Computed values

Mg₂Zn₂CdS₅ (No. 8) by PBEsol+D3(BJ) (remark: doubtful: it includes the strain energy of another functional's geometry) -> energy of mixing from Mg2Zn3S5 and Mg2Cd3S5 in the Imm2 structure 3.446 meV/atom